Task: estimate the r2SCAN result for the (1 3 0) Nb21S8 surface [I4/m].
Answer: E_surf 1.70 J m-2

Task: estimate the r2SCAN result for the (110) surface of ScCo3C [Pm-3m].
Answer: E_surf 2.49 J m-2

Q: What does r2SCAN+rVV10 give for the (1 0 0) Sc5Sb3 surface [Pnma]?
A: The E_surf is 1.21 J m-2.

Q: What does r2SCAN give for the (0001) Ba3Ir2O9 surface [R-3m]?
A: The E_surf is 0.44 J m-2.

Q: What does r2SCAN+D4 give for the (0001) Sb2Se2S surface [R-3m]?
A: The E_surf is 0.13 J m-2.

Q: What does r2SCAN give for a (2 1 1)-oriented surface of dihafnium silicide (Hf2Si) [I4/mcm]?
A: The E_surf is 2.27 J m-2.

Task: estimate the r2SCAN result for the (110) surface of TiTa8 [I4/mmm].
Answer: E_surf 2.42 J m-2

Task: estimate the r2SCAN result for the (1 1 0) CaGdPt4 surface [F-43m].
Answer: E_surf 1.49 J m-2

Task: estimate the r2SCAN result for the (1 1 3) Pr3Re2O9 surface [P-1].
Answer: E_surf 1.00 J m-2

Task: estimate the r2SCAN result for the (0 0 1) Ca7Cu16ZnS16 surface [C2].
Answer: E_surf 0.43 J m-2

Task: estimate the r2SCAN result for the (100) surface of Ca2Pd6Sb [C2/m].
Answer: E_surf 1.18 J m-2

Task: estimate the r2SCAN result for the (0 1 0) Ca3PbTi8F40 surface [Cm].
Answer: E_surf 0.25 J m-2